DFT results

r2SCAN-D4//ωB97X-D3(BJ) gives the exit-channel complex of the gas-phase Ir(CH<sub>2</sub>CHCH<sub>2</sub>)(CO)<sub>3</sub> + Si<sub>2</sub>H<sub>6</sub> → Ir(SiH<sub>3</sub>)(CO)<sub>3</sub> + SiH<sub>3</sub>CH<sub>2</sub>CHCH<sub>2</sub> silylation (singlet spin state) (remark: not checked against measurements) a H<sub>rel</sub> (298 K, separated reactants as zero) of -95.2 kJ mol⁻¹.

scalar-relativistic r2SCAN predicts that an isolated system of one neutral silicon atom and one neutral yttrium atom (most stable electronic state found, plus sign indicates excess positive charge on the Y side) has a permanent dipole moment (PDM) at R = 0.2 Å of 0.24 D, a permanent dipole moment (PDM) at R = 0.25 Å of 0.27 D, a permanent dipole moment (PDM) at R = 0.3 Å of 0.29 D, a permanent dipole moment (PDM) at R = 0.35 Å of 0.82 D, a permanent dipole moment (PDM) at R = 0.4 Å of 1.49 D and a permanent dipole moment (PDM) at R = 0.45 Å of 1.87 D.

HSE06 on r2SCAN geometries gives an O atom (bonded to 2 In and 1 Ga; 3.04 Å from the defect) at interstitial H (charge -1; as H on metal; nearest metals Ga at 1.6 Å, Ga at 2.0 Å, Ga at 2.4 Å, In at 3.1 Å and Ga at 3.2 Å) in amorphous In-Ga mixed oxide with a molar In-to-Ga ratio of 1:5 (remark: such values missed their lab check; a learned potential made the glass; usually not the lowest form at this charge) a ¹⁷O quadrupole coupling C_Q (eQV_zz/h) of 5.43 MHz.

r2SCAN+rVV10 predicts that a C atom (bonded to 3 H and Al) of intact adsorbed AlMe2Cl on pristine TiN (100) facet (adsorption density 0.86 nm⁻²) has a bond length d(C-H) of 1.10 Å, a bond length d(C-Al) of 1.97 Å and a height along the surface normal, measured from the adsorbate-free slab's topmost heavy atom of 2.9 Å.

a collision-limit estimate on PBE0-D3(BJ) predicts that the gas-phase reaction SnCl3(OSiH3) → SnCl3 + OSiH3 (remark: not checked against measurements) has a common logarithm of an upper bound on the high-pressure-limit rate constant in s⁻¹ at 200 °C of -20.3, a common logarithm of an upper bound on the high-pressure-limit rate constant in s⁻¹ at 300 °C of -13.5 and a common logarithm of an upper bound on the high-pressure-limit rate constant in s⁻¹ at 400 °C of -8.7.

r2SCAN meta-GGA predicts that an O atom (neighbours Ga at 1.79 Å (which has 4 O), Zn at 1.96 Å (3 O), In at 2.14 Å (5 O); 2.43 Å from the defect) at interstitial H (charge -1; as H on metal; nearest metals Zn at 1.7 Å, In at 1.8 Å, In at 2.7 Å, Zn at 3.3 Å and In at 3.4 Å) in amorphous indium gallium zinc oxide with an atomic ratio of In:Ga:Zn = 1:3:6 (remark: such values missed their lab check; a learned potential made the glass; usually not the lowest form at this charge) has a ¹⁷O quadrupole coupling C_Q (eQV_zz/h) of 5.16 MHz and an asymmetry parameter η of the electric field gradient tensor of 0.65.

PBEsol on HSE06 geometries gives a complex of oxygen at an interstitial site and hydrogen at an interstitial site in diamond cubic silicon (charge 0, spin 1/2, about Cs symmetry, nucleus: Si with 1 H at 1.56 Å, 1 O at 1.62 Å and 2 Si at 2.30 Å, 3.02 Å from the atom with the most spin) (remark: this charge is never the stable one; probably depends on the cell's size; the isotropic part lacks core polarization) an isotropic part of the ²⁹Si hyperfine tensor of -71.1 MHz and a ²⁹Si dipolar hyperfine coupling T (A∥ = a<sub>iso</sub> + 2T) of -8.66 MHz.

r2SCAN meta-GGA predicts that iridium (#225) (remark: not checked against measurements) has an E<sub>FP</sub>(Ir) for a non-interacting vacancy and interstitial of 10.35 eV.

transition-state theory on optB88-vdW//r2SCAN+rVV10 gives the reaction [C5H7O2]* + Mo(NtBu)2(NMe2)2 → NMe2* + [C5H7O2]Mo(NtBu)2(NMe2)* (Mo(NtBu)2(NMe2)2 = bis(tert-butylimido)bis(dimethylamido)molybdenum) at a full inhibitor layer of acetylacetone (enol) (bound by Hacac + OH* → C5H7O2* + H2O; 3.6 per nm²), less one molecule per cell, on a-Al<sub>2</sub>O<sub>3</sub> with an OH site density of 7.2 sites/nm² (at a gas pressure of 10 Pa, in a 1.11 nm² simulation cell) (remark: not checked against measurements; a lower path may exist; crowded by its periodic images; one patch of a glass that a learned potential made; the product can fall back, so it assumes a further step that takes 1 s; the slab has a lower form; with estimated vibrations) a log10 of the site-normalized net reaction rate in s⁻¹ at 150 °C, with competing channels neglected of -24.6, a log10 of the site-normalized net reaction rate in s⁻¹ at 250 °C, with competing channels neglected of -22.9 and a log10 of the site-normalized net reaction rate in s⁻¹ at 350 °C, with competing channels neglected of -22.5.

r2SCAN+rVV10 gives Si on Ga's site in zinc-blende GaSb (F-43m) a Bader charge of the Si atom in charge state +1 of 0.19 e.

r2SCAN on r2SCAN+rVV10 geometries predicts that a free-standing (110) film of 4 cation layers cut from tetragonal (P42/nmc) ZrO2 (indexed on a 3.6 × 3.6 × 5.2 Å cell, bare, held to its symmetry) (remark: not checked against measurements; keeps its phase only while its symmetry is held) has a γ<sub>surf</sub> (mean of both faces) of 2.1 J/m2, a ΔE vs. bulk monoclinic (P21/c) of 945.9 meV per cation and a magnitude of the vacuum-level offset between the two faces of 0.00 eV.

r2SCAN+rVV10 gives a Ga dangling bond (backed by two As and one O) near the interface of Al2O3 on cation-terminated In0.5Ga0.5As(001) (0.5 Å into the In0.5Ga0.5As from interface 2, the lower cation-terminated (001) face of In0.5Ga0.5As against Al2O3, total charge 0, reaction: among the atoms of Ga• + HF, a step that breaks In-As, In-F, Al-O and O-H and forms Ga-F, In-H and Al-F) (remark: one path at one site in one model; a more direct path may be much lower; the products have a lower arrangement; not checked against measurements) an E<sub>TS</sub> − E<sub>FS</sub> of 0.28 eV.